compound & space group & case & theory & remark & result & measured \\
\hline
monoclinic Sb$_{4}$SeS$_{2}$Te$_{3}$ & #8 & - & r²SCAN+D3(BJ) & doubtful: it includes the strain energy of another functional's geometry & energy of mixing from Sb4Se3Te3 and Sb4S3Te3 in the R3m structure -1.896 meV/atom & - \\
PdTa$_{8}$ & - & (100) film, thickness of about 10 Å, with substitution of the outermost Ta by Nb & PBEsol & - & work function 3.77 eV & - \\
rhombohedral CoW & #166 & (10-10) surface, t$_{film}$ = 5.4 Å & EAM (force field) & - & surface energy 2.32 J/m2 & - \\
tetragonal Al$_{2}$SiS & #122 & - & r²SCAN & - & elastic constant C33 112.1 GPa; elastic constant C44 49.49 GPa; Poisson's ratio (Hill average) 0.271; longitudinal speed of sound in a polycrystal 7.503 km/s; transverse speed of sound in a polycrystal 4.203 km/s; elastic Debye temperature 500.3 K & - \\
BaCaSn2O6 & No. 31 & neutral O vacancy (site 2 of 4), 40-atom cell, from the pure elements & r²SCAN & - & formation energy 4.67 eV & - \\
cubic V$_{2}$ZrO$_{7}$ & #205 & Bi on the Zr site, 1 in every 4 substituted & DD-r²SCANH & - & calculated widest gap near the Fermi level 1.896 eV; calculated gap between filled and empty levels 1.795 eV; net spin moment of the cell 1 μB; largest spin moment on one atom 0.236 μB & undoped V2ZrO7 (Pa-3): optical gap 2.05 eV (ceramic, 298 K, UV-vis absorption) \\
C54-TiSi$_{2}$ & - & Pd on the Si site, 1 in every 24 substituted & r²SCAN & - & substitution energy 1.10 eV & - \\
orthorhombic Rb$_{2}$AsP$_{2}$ & #69 & neutral antisite P on the As sublattice, 50-atom supercell & HSE06 & - & calculated widest gap near the Fermi level 1.316 eV; calculated gap between filled and empty levels 1.316 eV & - \\
triclinic Al$_{5}$Ag$_{4}$ & #2 & (100) surface, t$_{film}$ = 8.1 Å & HSE06 & doubtful: it includes the strain energy of another functional's geometry & surface energy 0.95 J/m2 & - \\
CaAuIn & Pnma & (100) surface, 3.6 Å film & WC & - & work function 2.33 eV & - \\
hexagonal TiS & #187 & Mo on the Ti site, 1 in every 18 substituted & MACE-MPA-0 (machine-learned potential) & - & substitution energy 2.07 eV & - \\
monoclinic HgPH$_{3}$ & #11 & sheet, 2 monolayers & r²SCAN+rVV10 & - & electron affinity 2.82 eV & - \\
hexagonal Al$_{3}$Au$_{2}$RhHf$_{3}$ & #189 & (10-10) surface, t$_{film}$ = 17.3 Å & MS-B86bl & - & calculated band gap 0.00 eV & - \\
orthorhombic Si$_{2}$GeSn & #44 & neutral vacant Ge site, 32-atom supercell & HSE12s & - & density of states within about 0.4 eV of the Fermi level 0.168 states/eV per atom & - \\
trigonal SnSi$_{7}$Ge$_{8}$ & #156 & Bi on the Si site (site 1 of 3), 14.3% Bi doping & LDA & - & calculated gap between filled and empty levels 0.000 eV & - \\
orthorhombic In$_{4}$CuLiP$_{2}$S$_{4}$ & #31 & - & r²SCAN & - & density 4.305 g/cm³; mean distance to the nearest neighbour 2.431 Å; lattice constant a 4.058 Å; lattice constant b 8.134 Å; lattice constant c 16.83 Å; mean distance from P to its 4 nearest neighbours 2.528 Å & - \\
rhombohedral Ga$_{4}$HgAs$_{4}$S & #160 & (11-20) surface, t$_{film}$ = 6.0 Å & PBEsol & - & ionization energy 5.21 eV & - \\
Ag6Zn6Sn & C2/m & - & LDA & - & density of states within about 0.4 eV of the Fermi level 0.274 states/eV per atom & - \\
monoclinic Pt$_{2}$STe$_{3}$ & #12 & sheet, 1 ML & r²SCAN+D3(BJ)-ATM+SOC & - & ionization energy 4.65 eV & - \\
cubic InP & #216 & Na on the In site, 1 in every 16 substituted & r²SCAN & doubtful: the moment doesn't fit the electron count, so bands are partly filled on this k-mesh & net spin moment of the cell 0.889 μB; largest spin moment on one atom 0.079 μB & - \\
monoclinic O$_{2}$I & #14 & neutral vacant I site (4-fold site), 24-atom supercell & r²SCAN+D4 & - & net spin moment of the cell 1 μB; largest spin moment on one atom 0.308 μB & - \\
trigonal CrLiRb$_{2}$Br$_{6}$ & #164 & - & PBEsol & - & formation energy -1.48 eV/atom & - \\
monoclinic W$_{5}$Nb$_{2}$Ta$_{3}$ & #10 & (110) surface, t$_{film}$ = 4.7 Å & r²SCAN & - & work function 4.01 eV & - \\
Y2MnGa3 & P63/mmc & (10-10) surface, 9.5 Å film & r²SCAN+rVV10 & - & calculated band gap 0.00 eV & - \\